DFT results

formula, functional, cohesive energy per atom [eV/atom]
scheelite-type strontium molybdate(VI), r2SCAN, 5.90